Computed values

## intermediate in the aqueous oxidation of the Ge-H bond of GeH(SiH3)F-H (a cluster model of SiGe) by HO2⁻, 3 further explicit waters, etchant at 1 mol/L, multistep oxidation; at this point: adduct
B3LYP-D4/C-PCM results
Ge–H(leaving group) distance: 1.539 angstrom
new-bond length d(Ge–O): 2.018 angstrom
angle θ between the newly formed bond and the bond to the leaving group (LG): 86 degrees

## CaIn (Pm-3m, No. 221), r2SCAN structure
DFT-HSE06 results
remark: the lattice has imaginary phonons at 295 K in one or more functionals
⟨vF⟩: 11.6 ×10⁵ m/s

## the (30-31)[1-210] symmetric tilt grain boundary in hcp Zr
RPBE results
remark: not checked against measurements; a lower structure may exist; the work of separation may be too high; may not be converged; may depend on the cell's size
ideal work of separation: 2.72 J/m^2

## α-cristobalite SiO2(101) with a single-silanol density of 4.9 nm⁻², loss peak (mostly the O-H stretch of weakly hydrogen-bonded OH bonded to Si; the lower in wavenumber of 2 such) in the infrared difference spectrum (after less before, reacting groups only, field normal to the surface, 20 cm-1 line width) of the step O-HfCl3* + NH3 → O-HfCl2(NH2)* + HCl (earlier: HfCl4 binds at O-H and loses Cl as HCl), 1.6 nm² cell
r²SCAN+rVV10 results
remark: such values missed their lab check in r2SCAN+rVV10; the product may have lower forms
harmonic frequency: 3634 1/cm

## free pair of neutral carbon and rhodium atoms, lowest electronic state found, spin-unrestricted
scalar-relativistic r²SCAN results
total spin squared ⟨S²⟩ at an interatomic distance of 0.15 Å: 3.75
total spin squared ⟨S²⟩ at an interatomic distance of 0.2 Å: 0.76
total spin squared ⟨S²⟩ at an interatomic distance of 0.25 Å: 0.75
total spin squared ⟨S²⟩ at an interatomic distance of 0.3 Å: 0.76
total spin squared ⟨S²⟩ at an interatomic distance of 0.35 Å: 0.76
total spin squared ⟨S²⟩ at an interatomic distance of 0.4 Å: 0.77

## decomposition of adsorbed CH3N(C)CH2CO to adsorbed CH3N(C)CH2 and adsorbed CO on the Ni(111) surface
rev-vdW-DF2 results
remark: this method missed its lab check
ETS − EIS, with the adsorbed reactant as initial state: 0.68 eV

## amorphous InGaZnO4, O atom (bonded to 1 In and 2 Ga; 1.96 Å from the defect) at an O vacancy holding two H (charge +2; as one H on metal and a hydroxyl; the missing O was bonded to 1 In and 2 Ga; nearest metals Ga at 1.9 Å, Ga at 2.1 Å, In at 2.3 Å, Zn at 2.9 Å and Zn at 3.1 Å)
HSE06 on r²SCAN geometries results
remark: such values missed their lab check; a learned potential made the glass; includes a lasting rearrangement of the glass
NQCC C_Q for ¹⁷O: 5.30 MHz

## ZrNi2Al5 (I4/mmm, No. 139), (111) top surface, current along [1-10], single crystal with fully diffuse surfaces
r²SCAN + a Boltzmann size-effect model results
remark: not checked against measurements; its bulk resistivity comes from a calculation that missed its lab check
resistivity of a 5 nm wide square wire at 295 K: 35.9 μΩ-cm
resistivity of a 10 nm wide square wire at 295 K: 23.7 μΩ-cm
resistivity of a 20 nm wide square wire at 295 K: 17.2 μΩ-cm

## amorphous Al2O3 with 7.2 OH per nm², reaction [C4H9O3P]H* + MoO2Cl2 → [C4H9O3P]MoO2Cl* + HCl at a full inhibitor layer of butylphosphonic acid (bound by BuPO3H2 + OH* → PC4H10O3* + H2O; 5.4 per nm²), less one molecule per cell,, 1.11 nm² cell, gas at 10 Pa
transition-state theory on ωB97M-V//r²SCAN+rVV10 results
remark: not checked against measurements; no saddle was found; one patch of a glass that a learned potential made; the products lie above the transition state; the reference layer relaxed to a lower form; the slab has a lower form; with estimated vibrations
log10 of the reactive sticking probability at 400 °C: -1.9

## clean (111) surface of platinum, one impact of a neutral 6.8 eV Xe atom, incident at 30° from the normal, on a line that passes 0.97 Å from Pt at the top and 1.60 Å from Pt at the top, slab at 0 K
r²SCAN molecular dynamics results
remark: not checked against measurements; one trajectory, not a mean
number of unhealed bond breaks in the slab: 0.00

## reaction Mo(C6H6)* + O* → Mo(cyclo[CCHCHCHCHCH])* + OH* on Mo(110)
RPBE//rev-vdW-DF2 results
remark: this method puts whole depositions too far uphill
ΔE_rxn (species adsorbed separately): 0.74 eV

## gas-phase reaction Si(CH3)3(OCH3) + Si(CH3)(OSiH3)3 → Si(CH3)4 + Si(OCH3)(OSiH3)3, second reactant: a molecular model of a methyl; surface modeled: a low-k organosilicate
r²SCAN-D4//ωB97X-D3(BJ) results
remark: not checked against measurements
activation enthalpy at 298 K relative to the separated reactants on the singlet surface: 222.4 kJ/mol